DFT results

Calculations on FeSeO (P2<sub>1</sub>/c) (+2.4% equibiaxial strain in (100), other strain components zero) with HSE06 (remark: doubtful: the k-points may have missed a band edge, or a crossing of bands) yield a theoretical minimum direct band gap of 3.078 eV. Calculations on Mg<sub>2</sub>SbN<sub>3</sub> (C2/c) with HSE06 yield a theoretical minimum direct band gap of 2.707 eV and a hole effective mass m<sub>h</sub>* harmonically averaged over directions of 0.645 mₑ. With mBJ, we obtain for MgYNO (Pca2<sub>1</sub>) (in the unit cell of MgLaNO) a theoretical minimum direct band gap of 3.391 eV. Calculations on PbGeAl2F10 (C2) with HSE06 yield a theoretical minimum direct band gap of 6.253 eV. With PBEsol+D3(BJ), we obtain for KGaGeO4 (I-4) a theoretical minimum direct band gap of 3.535 eV. With LDA, we obtain for CuGa2PS2 (I-4m2) (+4.5% uniaxial strain along [001], other dimensions held) a theoretical minimum direct band gap of 0.266 eV. With HSE03, we obtain for ordered In<sub>0.5</sub>Al<sub>0.5</sub>P<sub>0.25</sub>As<sub>0.75</sub> (Cmm2) ((001) in-plane biaxial strain of -1.5%) a theoretical minimum direct band gap of 1.569 eV. With GW (G0W0@r2SCAN), we obtain for C<sub>2</sub>N<sub>2</sub>Te<sub>3</sub> (Pnma) a theoretical minimum direct band gap of 3.060 eV. With HSE06+D3, we obtain for C<sub>2</sub>H<sub>6</sub>IBi (Pbca) a theoretical minimum direct band gap of 3.584 eV. Calculations on C<sub>4</sub>H<sub>6</sub>N<sub>2</sub>S<sub>2</sub>Sn (Pmmn) (3 GPa) with revM11 yield a theoretical minimum direct band gap of 10.24 eV. Calculations on LaAl<sub>4</sub>ScO<sub>9</sub> (Cm) with BEEF-vdW yield a theoretical minimum direct band gap of 2.334 eV. With HSE06+D3(BJ), we obtain for W<sub>3</sub>S<sub>4</sub>Se<sub>2</sub> (P3m1) a theoretical minimum direct band gap of 1.450 eV. Calculations on elpasolite Cs<sub>2</sub>KGaF<sub>6</sub> (+3% [001] uniaxial strain) with PBEsol yield a theoretical minimum direct band gap of 6.200 eV. With r²SCAN, we obtain for SrLaPSe (R3m) a theoretical minimum direct band gap of 1.541 eV. With HSE06, we obtain for Y<sub>2</sub>ZnHfO<sub>6</sub> (C2/m) a theoretical minimum direct band gap of 5.566 eV. With HSE06, we obtain for LiCu<sub>2</sub>AgZrSe<sub>4</sub> (P-42m) ([001], [100] shear strain component = +3%) a theoretical minimum direct band gap of 2.688 eV, an E<sub>strained</sub> − E<sub>unstrained</sub> of 1.050 meV atom⁻¹ and a tangential stress of 0.475 GPa. With HSE06, we obtain for Ga<sub>7</sub>As<sub>6</sub>Sb (R3m) (+3% equibiaxial strain in (0001), other strain components zero) a theoretical minimum direct band gap of 0.204 eV. With HSE06, we obtain for CuBC<sub>4</sub>N<sub>4</sub> (P-43m) ((110) in-plane biaxial strain of -2%) a theoretical minimum direct band gap of 4.904 eV, an E<sub>strained</sub> − E<sub>unstrained</sub> of 2.145 meV atom⁻¹ and an average in-plane stress (tensile positive) of -0.949 GPa. Calculations on an isolated sheet of AlB<sub>3</sub>N<sub>2</sub>P<sub>2</sub> with GLLB-SC yield a theoretical minimum direct band gap of 3.390 eV. With evGW@r2SCAN, we obtain for ZnSnAsP (I2<sub>1</sub>2<sub>1</sub>2<sub>1</sub>) (+3.6% [100] uniaxial strain) a theoretical minimum direct band gap of 1.002 eV. With HSE06, we obtain for Pb<sub>2</sub>H<sub>3</sub>Br (P-3m1) a theoretical minimum direct band gap of 2.360 eV. With HSE06, we obtain for MgHg3Te4 (Amm2) a theoretical minimum direct band gap of 0.503 eV. With TASK, we obtain for Cd<sub>5</sub>Be<sub>3</sub>S<sub>7</sub>Te (Cm) (-3% strain along [010], no Poisson relaxation) a theoretical minimum direct band gap of 2.612 eV. Calculations on C<sub>6</sub>Br<sub>6</sub> (P2<sub>1</sub>/c) (in the unit cell of C<sub>6</sub>Cl<sub>6</sub>) with DD-PBE0 yield a theoretical minimum direct band gap of 4.189 eV. Calculations on C<sub>18</sub>H<sub>8</sub>B<sub>2</sub>N<sub>4</sub>O<sub>4</sub> (P-1) (1 GPa) with HSEsol yield a theoretical minimum direct band gap of 1.457 eV. Calculations on Cd<sub>3</sub>Be<sub>2</sub>Se<sub>4</sub>Te (R3m) with HSE06 yield a theoretical minimum direct band gap of 0.923 eV. With HSE06, we obtain for NaCdI<sub>3</sub> (R-3) ((0001) in-plane biaxial strain of -2%) a theoretical minimum direct band gap of 3.418 eV and a hole effective mass m<sub>h</sub>* harmonically averaged over directions of 0.887 mₑ. Calculations on RbYIn<sub>2</sub>Br<sub>6</sub> (R3) with HSE06 yield a theoretical minimum direct band gap of 4.240 eV and a hole effective mass m<sub>h</sub>* harmonically averaged over directions of 1.332 mₑ. Calculations on In<sub>2</sub>Si<sub>2</sub>S<sub>5</sub>O (Cm) with HSE06 yield a theoretical minimum direct band gap of 2.184 eV. With HSE06, we obtain for Na<sub>3</sub>Cu<sub>3</sub>As<sub>2</sub>Se<sub>2</sub>S<sub>6</sub> (P1) (in the unit cell of Na<sub>3</sub>Cu<sub>3</sub>P<sub>2</sub>Se<sub>2</sub>S<sub>6</sub>) a theoretical minimum direct band gap of 2.055 eV. With TASK, we obtain for MoCl<sub>6</sub> (P-31m) (0.5 GPa) a theoretical minimum direct band gap of 1.560 eV. Calculations on SnO<sub>2</sub> (C2/m) (in the unit cell of PbO<sub>2</sub>) with r²SCAN yield a theoretical minimum direct band gap of 0.917 eV. As measured, SnO2 (P42/mnm) has a band gap of 3.7 eV (n-type).